DFT results

rev-vdW-DF2 on r²SCAN+rVV10 geometries gives the reaction Si-N + HF → Si-F + H-N of one molecule with one Si-N bond in amorphous SiOCN with 11% H (modelled as Si40O40N18C10H14) (at one 1.73 Å bond picked for a low transition state, with the attacked Si bonded to 2 O, 1 N and 1 C, and the leaving N to 3 Si at angles of 107° and 135° to the bond) (remark: the same calculation in r2SCAN+rVV10 missed its lab check on reaction energies; the glass is a bond-switching model; the attacked bond doesn't fully break) a product-state energy with the free molecule plus empty glass as the zero of energy (negative = more stable) of -0.03 eV.

HSE gives interstitial Ti in diamond cubic Si [Fd-3m] (in the lowest form on its migration path) (remark: the same calculation in r2SCAN missed its lab check) a relaxation volume at charge +1, Fermi level at the top of the valence band of 8.8 Å³ and a relaxation volume of the defect with charge +1, electron chemical potential at the CBM of 6.0 Å³.

transition-state theory on rev-vdW-DF2//r²SCAN+rVV10 gives the reaction [C2H5O]* + HfCl4 → Cl* + [C2H5O]HfCl3 at a full inhibitor layer of ethanol (bound by EtOH → C2H5O* + ½ H2; 5.7 per nm²) on clean (0001) surface of ruthenium (lateral cell area 1.57 nm², under 10 Pa of gas) (remark: not checked against measurements; a lower path may exist; from a constrained structure, not a true saddle; the separated products may be too high; the top may be a constrained point on the way into the layer; with estimated vibrations) a log10(net TOF / s⁻¹) at 150 °C, without competing reactions of -1.7, a log10(net TOF / s⁻¹) at 250 °C, without competing reactions of -1.5 and a log10(net TOF / s⁻¹) at 350 °C, without competing reactions of -1.3.

r²SCAN+rVV10 gives butanethiol adsorbed on GaN(0001) with three OH and one H₂O per four surface Ga atoms (simulation cell cross-section 1.05 nm²) (remark: not checked against measurements; the polar slab has an unscreened field; the slab has a lower form) a ΔE_ads for the molecularly adsorbed state (negative = stable) of -0.66 eV.

B2GP-PLYP-D3(BJ)//ωB97X-D3(BJ) predicts that the gas-phase dissociative electron attachment e⁻ + SeMe → Se⁻ + CH3 (remark: not checked against measurements) has a thermochemical threshold at 0 K of 0.67 eV.

r²SCAN predicts that a Ga atom (bonded to 4 O; to 5 O without the defect; 2.17 Å from the defect) at an O vacancy holding one H (charge -1; as H on metal; the missing O was bonded to 3 Ga; nearest metals Ga at 1.8 Å, Ga at 1.9 Å, Ga at 2.2 Å, Ga at 3.3 Å and Ga at 3.9 Å) in In-Ga-O in the amorphous phase (In:Ga at. ratio 1:5) (remark: such values missed their lab check; a learned potential made the glass; metals trap two of the electrons, and in HSE06 such forms are almost never as stable as charge +1) has a ⁷¹Ga NMR quadrupolar coupling parameter C_Q of 10.9 MHz and a quadrupolar asymmetry parameter ηQ of 0.77.

r²SCAN+rVV10 gives an orthorhombic (Pca2_1) Hf₀.₅Zr₀.₅O₂(001) ferroelectric capacitor with Mo(110) electrodes at zero bias (8 cation planes thick, ordered alloy, bcc Mo strained to fit the film, abrupt single-domain model, polarization counted from cubic fluorite, with 1/2 F added for each outermost cation at its top interface, polarized away from the top interface, at the interface that the polarization points away from) (remark: not checked against measurements) a d_int (last cation plane of the film to first plane of the electrode) of 3.11 Å, a rumpling of the electrode's first atomic plane of 0.39 Å, an areal Bader charge density of the nearer half of the electrode of 4.96 e/nm², an average net charge on the film's outermost fluorine atoms from Bader analysis of -0.80 e, an average net charge on the film's outermost oxygen atoms from Bader analysis of -1.23 e and a largest outward offset of the film's F from its terminal cation layer of 1.19 Å.

r²SCAN-D4/SMD//B3LYP-D4 gives the aqueous cleavage of the Si-Br bond of Si(SiH3)3-Br (a cluster model of silicon after a halogen's etch) by water (helped by H3PO4) (3 further explicit waters, etchant at 1 mol/L, an alternative to the lowest path found, direct path with no adduct) (remark: this method missed its lab check) an overall free-energy barrier ΔG‡ (25 °C, largest climb from the reactants or any earlier minimum) of 53.7 kJ/mol.

r²SCAN+rVV10//rev-vdW-DF2 predicts that the step in which adsorbed CHCHCHC and adsorbed O react to give adsorbed CCHCHC and adsorbed OH on Rh(111) (remark: the same calculation in rev-vdW-DF2 missed its lab check; the slab's lower magnetic state isn't used) has an activation energy relative to the separately adsorbed reactants of 1.43 eV.

harmonic transition-state theory on rev-vdW-DF2 gives the reaction BH2* → BH* + H* on Mo(110) (remark: this method missed its lab check on barriers) a base-10 logarithm of the forward reaction rate constant in s⁻¹ at 200 °C of 9.3, a base-10 logarithm of the forward reaction rate constant in s⁻¹ at 300 °C of 10.0, a base-10 logarithm of the forward reaction rate constant in s⁻¹ at 400 °C of 10.5 and a log10 of the site-normalized backward rate constant in s⁻¹ at unit coverages, 300 °C of 10.6.

optB88-vdW//rev-vdW-DF2 gives MoOI₃(ads) → MoI₃(ads) + O(ads) on hexagonal MoSi₂(10-11) (Si termination) (remark: the same calculation in rev-vdW-DF2 missed its lab check; the surface itself rearranges; the saddle has no imaginary mode on a rigid slab) an energy barrier for the surface reaction from the adsorbed initial state of 0.74 eV.

r²SCAN+rVV10 predicts that the reaction Si-O + H2O → Si-OH + H-O of one molecule with one Si-O bond in a-MgSiO₃ (at one 1.55 Å bond picked for a low transition state, with the attacked Si bonded to 4 O, and the leaving O to 1 Si and 1 Mg at an angle of 151° to the bond, with the molecule beside it, before it reacts) (remark: a learned potential made the glass; other bonds change too) has a Si(attacked)–O(leaving) distance of 1.58 Å, a Si–O distance (attacked atom to the molecule's O) of 3.41 Å, an internuclear distance r from the transferred H to the O of the attacking molecule of 1.03 Å and a distance of the transferred hydrogen atom from the leaving oxygen atom of 1.54 Å.

PBE0-D3(BJ)//ωB97X-D3(BJ) gives the gas-phase ion-pair formation e⁻ + InMeI → InI⁺ + CH3⁻ + e⁻ (remark: not checked against measurements) a thermochemical threshold at 0 K of 9.47 eV.

ωB97M-V//ωB97X-D3(BJ) gives gaseous RhCp(CO)(py)⁺ (cation of: carbonyl(cyclopentadienyl)(pyridine)rhodium) a multiplicity of the most stable spin state of 2.

ωB97M-V//ωB97X-D3(BJ) gives the gas-phase reaction Hf(N(CH3)2)3Cp + SiH3OH → Hf(N(CH3)2)2(OSiH3)Cp + HN(CH3)2 (second reactant: a molecular model of a lone silanol, in its smallest model; surface modeled: silica) a ratio of the Eckart tunneling-corrected to the uncorrected rate constant for the highest TS at 100 °C of 1, a ratio of the Eckart tunneling-corrected to the uncorrected rate constant for the highest TS at 200 °C of 1, a ratio of the Eckart tunneling-corrected to the uncorrected rate constant for the highest TS at 300 °C of 1 and a ratio of the Eckart tunneling-corrected to the uncorrected rate constant for the highest TS at 400 °C of 1.

HSE gives Coᵢ in tetragonal ZrO₂ (remark: a lower state may be missing; less sure for a partly filled d or f shell; the host's gap may be too narrow; this method missed its lab check) a (6+/5+) defect level above the top of the valence band of 1.17 eV, a (6+/5+) defect level below the bottom of the conduction band of 4.57 eV, a (5+/3+) defect level above the top of the valence band of 1.73 eV, a (5+/3+) defect level below the bottom of the conduction band of 4.00 eV, a (3+/2+) defect level above the top of the valence band of 2.25 eV and a (3+/2+) defect level below the bottom of the conduction band of 3.49 eV.